Simulation summary

According to hybrid DFT (HSE06), mercury dithiocyanate (#12) has a calculated direct gap E_g^dir of 3.58 eV.
At the r2SCAN+rVV10 with independent particles and HSE06's gap, where absorption reaches 1 per μm level, C1 Cu1 Na1 O3 (#11) (remark: 0.48 eV above the gap) shows a photon energy at which the absorption coefficient reaches 1 μm⁻¹ of 3.58 eV.
According to r2SCAN, of the electrons alone, at long wavelengths, As2 O8 Pb1 Sn1 (#12) has a refractive index of 1.890 and a double refraction of 0.070.
According to strained cells' levels (r2SCAN, without spin-orbit coupling), Ca1 Hg1 O2 (#166) (temperature: 300, bands: hse06, carriers: holes, doping: 19) has a deformation potential E_def of the valence band of 0.9 eV.
According to DFT (r2SCAN), Au2 Ga1 Li1 (#225) has a magnetization M of 0.00 μB per atom.
Experiment gives HfO2 (monoclinic, P21/c) a thermal conductivity of 1.14 W/(m K). At the Boltzmann equation in PBEsol level, anatase hafnium(IV) oxide (#141) (temperature: 300) shows a mean κ_L at 300 K (BTE, PBEsol) of 13.99 W/(m K).
At the r2SCAN+rVV10 level, La3 Sb1 Sn1 (#65) shows a mass density of 6.58 g cm⁻³, a formation energy ΔE_cp relative to the most competing phases of 21 meV/atom, a cohesive energy E_c of 4.85 eV/atom and a density of states at the Fermi level of 0.36 per eV per atom.
At the DFT (r2SCAN) level, cubic potassium tetrahydridoborate (#216) shows a magnetization M of 0.00 μB per atom.